Computed values

Formula	Space group	System	Functional	Remark	Result
M-yttrium niobate	-	N substitutional on O (N_O) (4-fold site), 6.25% N doping	PBE	-	net spin magnetic moment per cell 1 μ_B
LaAgF4	R-3m	neutral Ag vacancy (V_Ag), 24-site supercell	PBE	doubtful	net spin magnetic moment per cell 1 μ_B; largest on-site spin moment 0.219 μ_B
InAlAsSb	P3m1	neutral In vacancy (next to 4 As), 36-atom cell	r2SCAN	doubtful: the moment doesn't fit the electron count, so bands are partly filled on this k-mesh	net spin magnetic moment per cell 0.778 μ_B; largest on-site spin moment 0.317 μ_B
Hf3S5Se	P3m1	P substitutional on S (P_S) (site 5 of 5), 1/20 substitution	PBE+D3(BJ)	doubtful	net spin magnetic moment per cell 0.283 μ_B; largest on-site spin moment 0.037 μ_B
TiSnS3Se	P3m1	V substituting for Ti, 1 in 4	PBE+D3(BJ)	doubtful: the moment doesn't fit the electron count, so bands are partly filled on this k-mesh	net spin magnetic moment per cell 1.251 μ_B; largest on-site spin moment 1.181 μ_B
Ga8Te2Se3S3	P3m1	Si substitutional on Ga (Si_Ga) (site 2 of 8), 1/24 substitution	PBE+D3(BJ)	doubtful	net spin magnetic moment per cell 0.308 μ_B; largest on-site spin moment 0.027 μ_B
B20 cobalt monosilicide	P213	Zn substitutional on Co (Zn_Co), 1/16 substitution	PBEsol	doubtful	net spin magnetic moment per cell 0.446 μ_B; largest on-site spin moment 0.040 μ_B
double perovskite Sr2ZnMoO6	I4/m	vanadium substitutional on Mo, 1/4 substitution	PBEsol	doubtful	net spin magnetic moment per cell 0.951 μ_B